Computed values

At the hybrid DFT (HSE06) level, a neutral Al vacancy in Ni6AlTe2 in Cm (36-atom cell, from the pure elements) (remark: doubtful: it includes the strain energy of another functional's geometry) shows a formation energy of 4.5 eV.

According to DFT (r2SCAN), a neutral Au vacancy in BaAgAuS2 in C2/m (30-atom cell, from the pure elements) has a formation energy of 1.0 eV.

According to DFT (PBEsol), a neutral magnesium-on-niobium antisite (Mg_Nb) (6-fold site) in triclinic Mg2Nb2O7 in #2 (supercell size: 44 atoms, reference: pure elements) has a formation energy of 8.1 eV.

According to r2SCAN+D3(BJ), a neutral Te-on-Se antisite (site 6 of 7) in W3MoSe7Te in Pm (24-atom cell, from the pure elements) has a formation energy of 0.8 eV.

According to hybrid DFT (HSE06), neutral interstitial gold (Au_i) in monoclinic ZrAuGe2 in #12 (supercell size: 32 atoms, reference: pure elements) (remark: doubtful: it includes the strain energy of another functional's geometry) has a formation energy of 1.4 eV.

At the DFT (PBEsol) level, a neutral S vacancy (3-fold site) in Hf4CuS8 in I-4m2 (26-atom cell, from the pure elements) shows a formation energy of 4.1 eV.

At the hybrid DFT (HSE06) level, a neutral Cu-on-Si antisite in SrMgCu2Si2 in P-3m1 (24-atom cell, from the pure elements) (remark: doubtful: it includes the strain energy of another functional's geometry) shows a formation energy of 0.5 eV.

According to DFT (PBEsol), a neutral gallium vacancy defect (Vac_Ga) (next to 3 As, 2 Ga and 1 Sb) in monoclinic Ga2AsSb in #4 (supercell size: 32 atoms, reference: pure elements) has a formation energy of 0.6 eV.